Computed values

Within r²SCAN, cubic SrTiO3 (Pm-3m) with Mo on 3.7% of the Ti sites (6.2×10²⁰ cm⁻³) (periodic array of neutral dopants, at the undoped r2SCAN lattice, site symmetry 4/mmm, no spin-orbit coupling) (remark: not checked against measurements; another form is close in energy, and other methods may prefer it; its carriers are neither clearly free nor bound) is found to have a calculated centre of gravity of the majority-spin impurity band in the band gap above the top of the valence band of 1.95 eV, a calculated onset of the in-gap majority-spin impurity band (VBM set to zero) of 1.78 eV, a calculated energy from the top of the valence band to the top of the majority-spin impurity band within the bandgap of 2.06 eV, a degree of filling of the spin-majority impurity band in the forbidden gap of 96 %, a proportion of the impurity-induced majority-spin gap states residing on molybdenum of 54 % and a combined contribution of the sites adjacent to the Mo dopant to the spin-majority defect band in the gap of 14 %.